DFT results

[r2SCAN meta-GGA] BaLaSiO3N (001) surface (#19): surface energy per unit area = 1.0 J/m2
[r2SCAN+U] NaBiTi2O6 (Pmc21): mean atomic volume = 12 Å³/atom
[r2SCAN+rVV10] Ba4Sr4Bi3SbTe2 (#5): mass density = 5.81 g/cm³, energy above the convex hull of competing phases = 13 meV/atom, E_coh per atom = 3.75 eV per atom
[r2SCAN meta-GGA] Ba2CdAs2 (#72): computed E_gap = 1.0 eV
[DD-r2SCANH with spin-orbit coupling] Hf3MoTe3O2F16 (C2): energy by which the lowest direct gap exceeds the band gap with the DD-r2SCANH functional = 0.00 eV
[r2SCAN, against HSE06's band edges] CdInPS (#160), substitutional Si impurity at the P site (SiP): donor ionization energy = 1.20 eV, energy separation between the deepest defect level and the nearest band edge = 0.33 eV, Si acceptor binding energy measured from the VBM = 0.33 eV
[r2SCANh] TlBi23Al8O48 (#1): computed band gap including spin-orbit coupling = 3.16 eV, mass density = 8.08 g/cm³, energy above the convex hull of competing phases = 62 meV/atom
[r2SCAN+rVV10] 1T-HfTe2, spin-unpolarized: mean atomic volume = 31 Å³/atom
[HSE06 hybrid DFT] Na2BaLa2Ti4O13 (#139): computed lowest direct bandgap = 3.61 eV
[r2SCAN meta-GGA] Cu2NiSi (P-3m1): K0 = 161 GPa
[r2SCAN+rVV10] As4S3 (P213): net magnetic moment μ = 0.0 μB per atom
[r2SCAN meta-GGA] YZrWOs3 (10-11) surface (#186): surface energy per unit area = 2.5 J/m2
[r2SCAN meta-GGA] NaHf2RuO7 (Cmcm): mean atomic volume = 12 Å³/atom
[r2SCAN meta-GGA] KNb24C12O8 (#164): K0 = 99 GPa
[r2SCANh] Cu14MgHg6In13BS35 (#1): mean atomic volume = 21 Å³/atom
[r2SCAN meta-GGA] Ti3BO (132) surface (#63): work function = 3.6 eV